DFT results

1. HoRh2Si2 [I4/mmm], (101) surface, ending in Rh over Si and, on the other side, ending in Ho over Rh: r2SCAN mean surface energy 2.11 J/m², mean tensile surface stress averaged over directions 0.9 N/m
2. Hf₀.₇₅V₀.₂₅N [Fm-3m], randomly mixed alloy: r2SCAN formation energy -1.7 eV per atom
3. Bi₂AsS₂ [C2/m], self-trapped hole (STH): r2SCAN+rVV10 (remark: no self-trapped carrier was found) trapping energy 0.00 eV
4. Ti₃Al₀.₂₅Ga₀.₇₅ [P6₃/mmc], randomly mixed alloy: r2SCAN mean nearest neighbour distances (Ti–Al) 2.84 Å, mean nearest neighbour distances (Ti–Ga) 2.83 Å
5. Zn₀.₅Mg₀.₅TiO₃ [R-3], randomly mixed alloy: HSE06 gaps to the conduction edge at other points (near k = (0.13, 0.11, 0.35)) 5.16 eV
6. zinc-blende boron nitride, Hᵢ-V_N: HSE06 (remark: v_N–H_i(-1) can rearrange into a lower defect; v_N–H_i can rearrange into a lower defect; shallow levels aren't counted) lowest stable charge -1 e
7. Co₈RhS₈ [Fm-3m]: r2SCAN nearest neighbours (Co–S) 2.11 Å, nearest neighbours (Rh–S) 2.40 Å
8. ordered MgSn₀.₅Ge₀.₅P₂ [I-4], point defect Al_Ge, in the growth that favours it most: r2SCAN with HSE06 band edges (remark: further charges may be stable) formation energy with Fermi level at valence band top (charge +1) 1.67 eV, formation energy with Fermi level at valence band top (charge 0) 1.31 eV, formation energy with Fermi level at valence band top (charge -1) 1.50 eV
9. (0 1 1) BaLaAgSe₃ surface [Cmcm], Ag-terminated, with Se beneath, from the bulk band edges: r2SCAN+rVV10 electron affinity 3.8 eV
10. (2 1 0) B1 sodium bromide surface, NaBr-terminated, with NaBr beneath: r2SCAN+rVV10 surface energy 0.3 J/m² [experimental value: NaBr (Fm-3m): surface energy = 0.178 J/m² ((001) face, extrapolated to 0 K, cleavage or contact angle)]
11. wurtzite-stannite copper zinc silicon sulfide, interstitial copper diffusion, ion charge: 1, path: the easiest: r2SCAN on a learned potential's paths migration barrier 0.14 eV
12. rutile CrO2 [P42/mnm], (110) surface, ending in O over Cr2O2: r2SCAN surface energy 1.1 J/m²
13. Ag0.492Pt0.508 [Fm-3m], random alloy: r2SCAN formation energy 0.0 eV per atom
14. Mg₂ZnO₃ [P-3m1], point defect N_O, site 2d at 1/3 2/3 0.83: r2SCAN with HSE06 band edges emission width at 300 K (electron capture at charge 0) 0.67 eV
15. LiMnFeF6 [P321], (11-20) surface, ending in half a plane of F over Li2F2, from the bulk band edges: r2SCAN+U ionization potential 7.4 eV
16. SiSe2 [P21/c], (100) surface, ending in 2 Se over Si, from the bulk band edges: r2SCAN+rVV10 ionization potential 6.1 eV